RPBE//r²SCAN+rVV10 predicts that the etch step (*Si)3SiF + CF2(g) → (*Si)2SiF-CF2-*Si (CF2 inserting into the Si-Si back bond) on Si(111), with one F on each top Si atom (1.15 nm² cell) (remark: r2SCAN+rVV10 missed its lab check on barriers) has an activation energy Ea, referenced to the adsorbed state of 0.30 eV, an energy of the transition state relative to the isolated reactants of 0.63 eV, a reverse activation barrier, Ea,rev of 0.73 eV and a largest cumulative energy rise between any state and a later one on the reaction pathway of 0.63 eV.
rev-vdW-DF2//r²SCAN+rVV10 gives the reaction O-H* + HfI4 → O-HfI3* + HI on methyl-terminated amorphous SiO₂ with residual OH (2.8 Si-CH₃ and 1.4 OH per nm²), a model of SiOCH (1.45 nm² supercell) (remark: r2SCAN+rVV10 missed its lab check on barriers; one patch of a glass that a learned potential made; the slab may have a lower form) an activation energy Ea referenced to the adsorbed state of 0.44 eV and an apparent barrier (transition state vs. separated reactants) of -0.30 eV.